| Formula | Symmetry | Functional | Remark | Alloy formation enthalpy from the Cm parent compounds HfZr₂Se₃Te₃ and HfZr₂Se₃S₃ [meV/atom] |
|---|---|---|---|---|
| HfZr₂Se₃Te₂S | Cm, no. 8 | SevenNet-l3i5 (machine-learned potential) | doubtful: it includes the strain energy of another functional's geometry | -0.141 |